Compound & Space group & System & Theory & Remark & Result \\
\hline
Cd$_4$ZnTe$_5$ & No. 44 & - & PBEsol & without LO-TO splitting & highest phonon wavenumber at q = 0 (without LO–TO splitting) 175 1/cm \\
AsSeCl & No. 186 & - & PET-MAD-S 1.6+D3(BJ) (machine-learned potential) & - & elastic stiffness c44 13.34 GPa; Poisson's ratio (Voigt–Reuss–Hill average) 0.233 \\
InGaPSb & P21/m & - & PBEsol & - & lowest optical phonon frequency at Γ (imaginary shown as negative) 20.62 1/cm \\
LaNi2P2 & I4/mmm & +2% biaxial strain in the (001) plane, other dimensions held & r²SCAN & - & mean nearest-neighbor separation 2.482 angstrom; shortest La–neighbor distance in the first coordination shell 3.165 angstrom; distance from La to its farthest first-shell neighbor 3.171 angstrom \\
In$_5$GaAsPSb$_4$ & No. 8 & uniaxial [100] strain of +1%, laterally clamped & PBEsol & - & lowest optical phonon frequency at Γ (imaginary shown as negative) 31.42 1/cm \\
BaZnGe & No. 194 & +2.4% biaxial strain parallel to (0001) & optB88-vdW & - & D(E) averaged from about 0.2 eV below to about 0.2 eV above E$_F$ 0.204 states/eV per atom \\
Hf4RhIn & P4/mmm & +2.4% biaxial strain in the (001) plane, other dimensions held & r²SCAN & without LO-TO splitting & highest phonon wavenumber at q = 0 (without LO–TO splitting) 163 1/cm \\
LiCd$_2$InSe$_2$S$_2$ & No. 42 & - & r²SCAN & - & volume per atom 25.8 A^3/atom \\
YSc$_2$GaN$_4$ & No. 47 & - & AM05 & - & calculated E$_g$ (direct) 0.477 eV \\
CuGa3P2S2 & P-4m2 & - & PET-OMat-S (machine-learned potential) & - & E$_f$ -0.49 eV per atom \\
MgLu$_2$CoO$_6$ & No. 148 & - & vdW-DF & - & volume per atom 11.2 A^3/atom \\
CdHg$_4$S$_3$Te$_2$ & No. 160 & in the unit cell of MgHg$_4$S$_3$Te$_2$ & HSE06 & - & calculated bandgap 0.00 eV \\
RuRh2Zn & I-4m2 & - & HISS & - & D(E) averaged from about 0.2 eV below to about 0.2 eV above E$_F$ 0.547 states/eV per atom; average Fermi velocity 5.133 10⁵ m/s \\
Ti$_4$AuC$_2$Sb & No. 187 & - & PET-OMat-S (machine-learned potential) & - & bulk modulus K 140 GPa \\
HfTiBS & No. 160 & - & r²SCAN & - & ρ 7.654 g/cm^3; mean nearest-neighbor separation 2.354 angstrom; cell length a 3.366 angstrom; length of lattice vector c 17.86 angstrom; mean bond length between the B site and its 6 nearest neighbours 2.303 angstrom \\
Ta2Nb2CN & P3m1 & - & optB86b-vdW & - & D(E) averaged from about 0.2 eV below to about 0.2 eV above E$_F$ 0.390 states/eV per atom \\